Simulation summary

Within r2SCAN+rVV10, the reaction Si-N + HCl → Si-Cl + H-N of one molecule with one Si-N bond in amorphous SiOCN network in which 11% of the atoms are hydrogen (simulation cell Si₄₀O₄₀N₁₈C₁₀H₁₄) (at one 1.72 Å bond picked as typical, with the attacked Si bonded to 2 O and 2 N, and the leaving N to 3 Si at angles of 122° and 127° to the bond, with the molecule beside it, before it reacts) (remark: the glass is a bond-switching model) is found to have a partial charge of the attacked silicon from Bader analysis of 3.18 e, a partial charge (Bader) on the leaving N of -2.30 e, a Bader effective charge of the Cl atom originating from the molecule of -0.42 e and a Bader charge on the transferred H atom of 0.40 e.